At the r2SCAN+D3(BJ) level, WReS₄ (space group P6̄m2, no. 187) (remark: without LO-TO splitting) shows a top optical phonon of 432 cm-1.

At the PBEsol level, calcium thioaluminate (space group I422, no. 97) shows a lowest optical phonon at the zone centre (negative if imaginary) of 74.64 cm⁻¹, a mean electronic relative permittivity of 5.276, a mean lattice thermal conductivity at 300 K of 2.906 W/(m K), a lattice thermal conductivity across the c axis at 300 K of 1.468 W/(m K), a lattice thermal conductivity along the c axis at 300 K of 5.783 W/(m K) and a mean lattice thermal conductivity at 300 K with a single isotope of each element of 2.927 W/(m K).